Computed values

When the Cu-Rh compound CuRh2 (No. 164) (with the lattice vectors of IrRh2) is calculated with HISS, the calculated band gap E_g is 0.00 eV.
We ran HSE06 on the Sr-Cu-In compound Sr2Cu2In (No. 71) and found that its calculated band gap E_g is 0.00 eV.
When L12-ordered Pt3Co ((001)-plane biaxial strain: -1.5%) is calculated with r2SCAN+SOC, the calculated band gap E_g is 0.00 eV.
We ran r2SCAN on Zn3SSeTe (Imm2) and found that its calculated band gap E_g is 1.61 eV.
When Mg2Pd3Sb (magnesium palladium antimonide) (No. 164) ((0001)-plane biaxial strain: -2.4%) is calculated with OFR2, the calculated band gap E_g is 0.00 eV.
We ran GW (G0W0@r2SCAN) on calcium hexafluoroplumbate(IV) (CaPbF6) (No. 225) (6 GPa) and found that its calculated band gap E_g is 8.08 eV.
We ran MS-PBEl on α-zinc pyrovanadate and found that its calculated band gap E_g is 2.72 eV.
We ran PBEsol+DMFT on L12 Pt3Fe ((001)-plane biaxial strain: -1.6%) (remark: not the ground state) and found that its calculated band gap E_g is 0.00 eV.